{"formula": "amorphous multicomponent oxide with In, Ga and Zn cations in a mole ratio of 10:1:1", "case": "Zn atom (bonded to 4 O; 3.92 Å from the defect) at an O vacancy with one H 2.5 Å away (charge -1; as H on metal; the missing O was bonded to 2 In and 1 Ga; the metals nearest to the vacant site are In at 1.4 Å, Ga at 1.6 Å, In at 2.2 Å, In at 3.2 Å and In at 3.5 Å)", "xc": "LAK on r²SCAN geometries", "remark": "such values missed their lab check; a learned potential made the glass; metals trap two of the electrons, and in HSE06 such forms are almost never as stable as charge +1", "⁶⁷Zn quadrupolar coupling constant C_Q [MHz]": 16.8}
{"formula": "baddeleyite (zirconium oxide)", "case": "C_i, total magnetic moment 1 μB for q = +3 and 0 μB for q = +2, metastable configuration at q = +3", "xc": "DFT (r2SCAN)", "remark": "one charge is never the lowest (negative U); the host also self-traps holes; such energies were too low in their lab check", "vertical optical transition energy for hole ionization at q = +3 [eV]": 1.79}
{"formula": "indium gallium zinc oxide", "sg": "R3m", "case": "Cr_Zn, ordered configuration, +2 charge state, 2 unpaired spins, carrier scattering excluded, defect density 1e20 cm⁻³", "xc": "r²SCAN + T-matrix and Boltzmann transport", "remark": "this method missed its lab check on dopants that give free carriers; the defect's scattering is probably a little low; leaves out scattering by the defect's spin or reorientation; the real, disordered material conducts heat much less well", "lattice thermal conductivity along the c axis at 300 K [W m⁻¹ K⁻¹]": 15.2}
{"formula": "amorphous In2O3", "case": "In atom (bonded to 5 O; to 6 O without the defect; 2.45 Å from the defect) at an O vacancy holding two H (charge 0; as two H on metals; the missing O was bonded to 4 In; nearest metals In at 2.0 Å, In at 2.2 Å, In at 2.3 Å, In at 2.4 Å and In at 3.3 Å)", "xc": "LAK on r²SCAN geometries", "remark": "such values missed their lab check, which had only other elements; a learned potential made the glass", "¹¹⁵In nuclear quadrupole coupling constant (C_Q) [MHz]": 108}
{"formula": "Si(110) surface with all other sites capped by H", "case": "band of the bend of GeH bonded to Ge and two Si (2 modes per cell) at the reacting site after the step GeH4(g) → GeH3* + H* (at two bonded surface atoms (bare Ge and bare Ge)), 1.3 nm² surface cell", "xc": "r²SCAN+rVV10", "remark": "the product may have lower forms", "lower end of the band's harmonic frequency range [cm⁻¹]": 573, "maximum harmonic wavenumber among the band's modes [cm⁻¹]": 581}
{"formula": "TiAlN2", "sg": "I41/amd", "case": "Mg_Al, atomically ordered alloy", "xc": "PBEsol on r²SCAN geometries", "remark": "not checked against measurements", "dissolution energy of Mg with elemental bulk Mg and Al as reference states [eV]": -0.03}
{"formula": "amorphous In-Zn oxide (In:Zn = 1:2)", "case": "In atom (bonded to 5 O at 2.08 to 2.28 Å), defect-free, quenched sample 6", "xc": "LAK on r²SCAN geometries", "remark": "such values missed their lab check, which had only other elements; a learned potential made the glass", "¹¹⁵In nuclear quadrupole coupling constant (C_Q) [MHz]": 289}
{"formula": "amorphous multicomponent oxide with In, Ga and Zn cations in a mole ratio of 2:3:1", "case": "Zn atom (bonded to 3 O and 1 H; to 4 O without the defect; 1.77 Å from the defect) at interstitial H (charge -1; as H on metal; nearest metals Ga at 1.7 Å, Zn at 1.8 Å, Ga at 2.7 Å, Ga at 3.1 Å and In at 3.2 Å)", "xc": "LAK on r²SCAN geometries", "remark": "such values missed their lab check; a learned potential made the glass; usually not the lowest form at this charge", "⁶⁷Zn quadrupolar coupling constant C_Q [MHz]": 16.5}
{"formula": "hydroxylated α-Al2O3(0001), with 15.3 bridging OH per nm²", "case": "ordered monolayer of the aminosilane C15H35NOSi (O-H* + R-SiMe2(NMe2) → O-SiMe2R* + HNMe2, R = 11-hydroxyundecyl), 2.04 molecules per nm², 2 per cell", "xc": "optB88-vdW on rev-vdW-DF2 geometries", "remark": "this kind of calculation missed its lab check; such changes were mostly too negative", "coating-induced work function change Δφ from the vacuum level shift under flat-band conditions [eV]": 0.17}
{"formula": "ligand exchange between Ta(CH3)3Cl2 and SiH3N(CH3)2 to give Ta(N(CH3)2)(CH3)3Cl and SiH3Cl in the gas phase", "xc": "r²SCAN-D4//ωB97X-D3(BJ)", "remark": "not checked against measurements", "enthalpy barrier at 298 K with respect to the free reactants on the singlet potential energy surface [kJ/mol]": 72.7}
{"formula": "(111) surface of CaF2", "case": "ligand transfer F* + SiCl2(CH3)2 → Cl* + SiFCl(CH3)2, which hands Cl to a top Ca atom (originally bonded to 7 F), 1.52 nm² supercell", "xc": "RPBE//r²SCAN+rVV10", "remark": "not checked against measurements", "reactant adsorption energy before reaction (negative means binding) [eV]": 0.35, "ΔE (separated reactants → separated products) [eV]": -0.40, "energy of the adsorbed product state with respect to the separated reactants [eV]": -0.06, "desorption energy of the gaseous reaction product [eV]": -0.34}
{"formula": "anatase TiO2 (I41/amd) doped with Sn on 3.12% of the Ti sites (9.1×10²⁰ cm⁻³)", "case": "periodically repeated neutral dopants, lattice constants fixed at the undoped r2SCAN values, no SOC", "xc": "TASK on r²SCAN geometries", "remark": "not checked against measurements", "shift of the valence band maximum on doping, referenced to the host atomic cores [eV]": -0.009, "remaining spectral weight at the top of the valence band [%]": 99, "Sn-projected weight of the valence-band edge [%]": 0.1, "energy shift of the bottom of the conduction band on doping, with the cores of the host atoms lined up [eV]": 0.046, "unfolded weight at the conduction band edge Ec [%]": 92, "Sn contribution to the conduction band minimum [%]": 0.0}
{"formula": "α-cristobalite SiO2(101) with a single-silanol surface concentration of 4.9 × 10¹⁴ cm⁻²", "case": "reaction O-SiH2(NMe2)* + H2O → O-SiH2(OH)* + HNMe2 (co-reactant's ligand exchange; following O-H* + SiH2(NMe2)2 → O-SiH2(NMe2)* + HNMe2; the grafted Si is bonded to one O of the surface), cell area 1.63 nm²", "xc": "r²SCAN+rVV10", "remark": "this method missed its lab check on barriers", "transition-state energy above the adsorbed reactants [eV]": 0.55, "transition-state energy relative to the separated reactants [eV]": -0.16, "E(TS) − E(adsorbed products) [eV]": 0.64, "effective barrier with desorption included (largest climb from any state to a later one along the reaction path) [eV]": 0.72}
{"formula": "polar Pca2₁ phase of Hf0.5Zr0.5O2 doped with N on 3.12% of anion sites and compensated by vacancies on 1.56% of O sites", "case": "(111) film, 0% biaxial strain, Hf16Zr16O61N2 SQS cell, single domain, axis 1 = long axis, axis 3 ∥ P (fluorite reference)", "xc": "DFT (r2SCAN)", "remark": "not checked against measurements", "substrate-clamped piezoelectric constant d33,f in the out-of-plane direction [pm/V]": -1.82}
{"formula": "Pca2_1 Hf0.5Zr0.5O2:(Al,Gd) with 3.12% Al and 3.12% Gd on the cation sublattice and 1.56% charge-compensating V_O on the O sublattice", "case": "fully relaxed at zero stress, one Hf15Zr15AlGdO63 special quasirandom structure, uniform switching path that exchanges the polar and spacer layers", "xc": "DFT (PBEsol)", "remark": "not checked against measurements", "end-point energy difference of the switching path (final minus initial) at fixed dopant arrangement [meV per formula unit]": 22.2, "c-axis spontaneous polarization, half the polarization change on switching [μC cm⁻²]": 47.0}
{"formula": "SiH3N(CH3)2 adsorbed on Si-terminated tetragonal MoSi2(112) precovered with 4.0 N(CH3)2 per nm²", "case": "supercell area of 1.24 nm²", "xc": "optB88-vdW//rev-vdW-DF2", "remark": "the same calculation in rev-vdW-DF2 missed its lab check on clean surfaces", "E_ads (negative if bound) [eV]": -0.52}
{"formula": "rutile GeO2 (P42/mnm) with Nb on 4.17% of the Ge sites (1.5×10²¹ cm⁻³)", "case": "periodic array of neutral dopants, at the undoped r2SCAN lattice, no spin-orbit coupling", "xc": "DFT (r2SCAN)", "remark": "not checked against measurements", "theoretical band centre of the majority-spin Nb d impurity band in the band gap above the VBM [eV]": 2.41, "theoretical E_min(Nb d, majority spin, gap) − E_VBM [eV]": 2.40, "theoretical top of the spin-majority Nb d states within the gap relative to the valence band maximum [eV]": 2.42, "electron filling of the spin-majority Nb d-derived gap level [%]": 100, "percentage of the majority-spin Nb d level in the gap residing on Nb [%]": 79}
{"formula": "2H-WS2 (space group P63/mmc) with C replacing 2.08% of the S atoms (7.7×10²⁰ cm⁻³)", "case": "bulk layered structure, periodically repeated neutral impurities, r2SCAN+rVV10 lattice of the pure host, spin-orbit coupling not included", "xc": "r²SCAN on r²SCAN+rVV10 geometries", "remark": "not checked against measurements", "relative valence-band velocity after folding correction, at a hole filling of one per dopant": 0.72, "surviving spectral weight of the unfolded band (VB, at the energy for 1 hole/dopant) [%]": 77, "percentage of valence-band character on C at the hole Fermi level for one hole per dopant [%]": 2.5, "pristine-crystal projected weight of the VB on the substituted atom at the level one hole per dopant would reach [%]": 0.7}
{"formula": "a-Si2N2O with coverages of 1.7 nm⁻² for NH2, 3.4 nm⁻² for OH and 3.4 nm⁻² for NH", "case": "etch step (*NH)(*O)SiF2 + HF(g) → (*NH)SiF3 + *OH (HF breaking the Si-O back bond; once the site has reacted with 1 HF), at the Si whose 1.62 Å bond ruptures, initially bound to F at 1.58 and 1.60 Å, O at 1.62 Å and N at 1.68 Å, lateral cell area 1.18 nm²", "xc": "r²SCAN+rVV10", "remark": "one patch of a glass that a learned potential made; one site of one small amorphous model; the surface is metastable, as it has a lower form", "slab valence band maximum (VBM) including surface states, relative to vacuum, before reaction [eV]": -5.51, "lowest unoccupied orbital energy of the initial slab on the absolute vacuum scale [eV]": -1.11}
{"formula": "3R-like MoSi2N4 homobilayer with the stacking sequence AbBcBbA BcCaCcB", "case": "-4% equibiaxial strain, bottom-up stacking notation, uppercase anions", "xc": "optB86b-vdW", "remark": "not checked against measurements", "spacing of the atomic planes bounding the van der Waals gap [Å]": 2.986, "electrostatic potential jump from the vacuum below to the vacuum above [mV]": 85.1, "wavenumber of the rigid-layer shear mode [cm⁻¹]": 15.5, "ω_LBM (rigid layers) [cm⁻¹]": 32.5, "difference in mean electrostatic potential at the atomic sites (upper layer minus lower) [mV]": 82.8}
{"formula": "HfO2 in the tetragonal P42/nmc phase with 6.25% silicon and 6.25% titanium substitution on the cation sublattice", "case": "zero pressure, one Hf28Si2Ti2O64 SQS", "xc": "hybrid DFT (HSE06)", "remark": "not checked against measurements; the tetragonal cell is distorted, and is tetragonal only on average", "smallest of the three pseudocubic lattice parameters [Å]": 5.013, "middle pseudocubic lattice parameter [Å]": 5.026, "longest edge of the pseudocubic cell [Å]": 5.258}
{"formula": "the Σ5 (310)[001] symmetric tilt grain boundary in fcc Cu", "case": "pulled along its normal at 0 K with the lateral lattice held, 40-site bicrystal 3.6 Å across at its narrowest with boundaries 12 Å apart, 520 eV cutoff, strain counted from the clean bicrystal's length, tension positive", "xc": "RPBE", "remark": "not fully relaxed", "stress along the loading direction at 16.5% strain [GPa]": 8.6, "stress along the loading direction at 18% strain [GPa]": 8.4}
{"formula": "WC", "sg": "P-6m2", "case": "Bi on W's site, rich limits set by the pure elements or spontaneous vacancies, ignoring other compounds", "xc": "optB86b-vdW on r²SCAN geometries", "remark": "not checked against measurements", "dissolution energy of Bi from bulk Bi (W-rich) [eV]": 8.20, "dissolution energy of Bi from bulk Bi (C-rich) [eV]": 7.71}
{"formula": "m-HfO2(010) clad between Pt(111) electrode layers", "case": "interstitial F (1.9 Å into the monoclinic HfO2(010) from the electrode's outer plane; nearest its centre are F at 0.0 Å, Hf at 2.1 Å and Hf at 2.1 Å) in a stack", "xc": "PBEsol on r²SCAN geometries", "remark": "atoms' shifts narrowly missed their lab check; one small model of the interface", "Pt 4f ΔBE due to the defect (initial state, single atom, r = 3.5 Å from the defect centre) [eV]": -0.05, "Hf 4f ΔBE due to the defect (initial state, single atom, r = 3.5 Å from the defect centre) [eV]": -0.08, "O 1s ΔBE due to the defect (initial state, single atom, r = 3.6 Å from the defect centre) [eV]": 0.06}
{"formula": "cleavage of the Si–Cl bond in Si(SiH3)3–Cl (a cluster model of halogen-etched silicon) by HF in aqueous solution", "case": "1 further explicit water, etchant at 1 mol/L, associative path", "xc": "r²SCAN-D4/SMD//B3LYP-D4", "remark": "this method missed its lab check; the change with temperature is unreliable", "log10 of the Eyring rate constant per bond (s⁻¹) at 80 °C and 1 M etchant": 5.0}
{"formula": "borophosphosilicate glass with three B and two P to 14 Si (modelled as Si28B6P4O75)", "case": "reaction Si-O + H2S → Si-SH + H-O of one molecule with one Si-O bond, at one 1.62 Å bond picked as typical, with the attacked Si bonded to 4 O, and the leaving O to 2 Si at an angle of 136° to the bond", "xc": "r²SCAN+rVV10", "remark": "this method missed its lab check on reaction energies; the glass is a bond-switching model", "ΔE_rxn (vs. free molecule + empty glass, negative = favourable) [eV]": 1.16}
{"formula": "initially bare Ag(100), after adsorbing 9.0 O per nm²", "case": "1.33 nm² cell", "xc": "r²SCAN+rVV10", "remark": "a rebuilt layer, which a real surface needn't reach", "⟨q_Bader⟩ before modification, surface Ag sites taking up 2 added O [e]": 0.00, "average Bader charge on surface Ag atoms with 2 added O, after surface modification [e]": 0.42, "⟨d(Ag–Ag)⟩ of the intact back bonds before modification for surface Ag bonded to 2 of the added O atoms [Å]": 2.879, "mean d(Ag–Ag) of intact back bonds, post-modification, surface Ag with 2 added O [Å]": 2.945}
{"formula": "OsAl", "sg": "Pm-3m", "case": "vacancy-assisted vanadium migration, begun from V on an Os site and an Os vacancy, lowest pair configuration with V relocated to an Al site", "xc": "DFT (r2SCAN)", "vanadium Bader net charge in the minimum-energy state [e]": 1.20, "V magnetic moment in the lowest-energy configuration [μB]": 0, "relaxation volume Ω_rel of the lowest-energy state [Å³]": 0.0, "closest V-Os contact in the lowest-energy structure [Å]": 2.48, "closest V-Al contact in the lowest-energy structure [Å]": 2.67}
{"formula": "the gas-phase ligand exchange GaF3 + SiCl4 → GaClF2 + SiCl3F", "xc": "ωB97M-V//ωB97X-D3(BJ)", "remark": "not checked against measurements", "reaction enthalpy ΔHr (298 K) [kJ/mol]": -86.5, "ΔG of reaction at 100 °C and 1 bar [kJ/mol]": -94.1, "ΔG of reaction at 200 °C and 1 bar [kJ/mol]": -96.1, "ΔG of reaction at 300 °C and 1 bar [kJ/mol]": -98.0, "ΔG of reaction at 400 °C and 1 bar [kJ/mol]": -100.0}
{"formula": "wurtzite-phase Al0.67Sc0.33N(0001) layer between two molybdenum (110) contacts held at the same potential", "case": "8 cation planes thick, ordered alloy with zigzag chains of the rarer cation, bcc Mo strained to fit the film, abrupt single-domain model, with 1/3 N removed for each outermost cation at its top interface, polarized away from the top interface, at the interface that the polarization points toward", "xc": "r²SCAN+rVV10", "remark": "not checked against measurements", "density of atomic contacts across the interface between film-side N and electrode-side Mo [per nm²]": 1.2, "shortest distance from a film nitrogen atom to an electrode molybdenum atom [Å]": 2.67, "average length of interfacial contacts between N atoms of the film and Mo atoms of the electrode [Å]": 2.67, "density of atomic contacts across the interface between film-side Al and electrode-side Mo [per nm²]": 15.7, "shortest distance from a film aluminum atom to an electrode molybdenum atom [Å]": 2.76, "average length of interfacial contacts between Al atoms of the film and Mo atoms of the electrode [Å]": 2.94}
{"formula": "ferroelectric orthorhombic hafnium dioxide", "case": "(Al_Hf–H_i) defect complex, charge +1, spin 1/2, about C1 symmetry, nucleus: Hf with 7 O at 2.08 to 2.28 Å, 3.46 Å from the atom with the most spin", "xc": "hybrid DFT (HSE06)", "remark": "a lower, rearranged state exists; the electron may be partly the host's own", "spin density integrated over the atom's Voronoi cell [electrons]": -0.003, "d-projected spin magnetization within the atom's PAW sphere [electrons]": -0.003}
{"formula": "polar orthorhombic (Pca21) Hf0.5Zr0.5O2 with Ga on 6.25% of the cation sites and P on 6.25% of the cation sites", "case": "stress-free, one quasi-random Hf14Zr14Ga2P2O64 cell", "xc": "r²SCAN+rVV10", "CN_eff(P)": 4.0, "mean bond length of phosphorus atoms [Å]": 1.561, "CN_eff(O)": 2.9, "mean bond length of oxygen atoms [Å]": 2.038}